Simulation summary

Calculations on In₂Al₈N₈SbAs (space group P4̄, No. 81) with PBEsol yield an InAl₄N₄As–InAl₄N₄Sb mixing energy (I4̄ endmembers as reference) of 5.646 meV per atom.